GdFeB4 in Pbam, orthorhombic was studied in r2SCAN, where its bulk modulus equals 192 GPa.

Within r2SCAN, DyScSb in P4/nmm is found to have a bulk modulus of 75 GPa.

Cs2VF6 in Cmcm, orthorhombic was studied in r2SCAN+U, where its bulk modulus equals 27 GPa.

Within r2SCAN+U, NiVO4 in C2/m, monoclinic is found to have a bulk modulus of 100 GPa.

TaMnAl in Imma, orthorhombic was studied in r2SCAN, where its bulk modulus equals 149 GPa.

Within r2SCAN, BaTiOF4 in Pbcm, orthorhombic is found to have a bulk modulus of 61 GPa.

YPd4Au3 in Pmma, orthorhombic was studied in r2SCAN, where its bulk modulus equals 146 GPa.

Within r2SCAN, Zr2TiN2 in R-3m, rhombohedral is found to have a bulk modulus of 194 GPa.

Within r2SCAN, MnAl3 in P4_2/mnm, tetragonal is found to have a bulk modulus of 93 GPa.

Hf3GeO8 in I-42m, tetragonal was studied in r2SCAN, where its bulk modulus equals 229 GPa.

Within r2SCAN, PaUC2 in R-3m, rhombohedral is found to have a bulk modulus of 150 GPa.

Within r2SCAN, MnB in Cmcm is found to have a bulk modulus of 252 GPa.